- tetragonal Sr2MnO2Cl2 (I4/mmm), -1.6% uniaxial deformation along [001]: r²SCAN+rVV10 net moment 0.71 μB per atom